Calculated properties

La₂Nb₂O₅Se₂ in I4/mmm by DFT-r2SCAN => absorption of a small sphere in water (400 to 700 nm) 3.3 μm²/μm³, absorption of a small sphere in water (700 to 1350 nm) 18 μm²/μm³